{"formula": "Ta2CrB2", "sg": "P4/mbm", "xc": "r2SCAN+rVV10", "density of states within about 0.4 eV of the Fermi energy [states/eV per atom]": 0.263}
{"formula": "SrMgHfPt2", "sg": "I-4m2", "case": "(100) surface, 8.7 Å film", "xc": "TM", "density of states within about 0.2 eV of the Fermi energy [states/eV per atom]": 0.749}